Calculated properties

At the DFT (r2SCAN) level, a (001)-oriented surface of rock-salt magnesium sulfide (thickness t = 13.1 Å) shows an electron affinity of 2.4 eV.
According to vdW-DF, Te substituting for Se in a sheet of In3AlGa2S3Se3 (1 in 9) (remark: doubtful) has an electron affinity of 4.0 eV.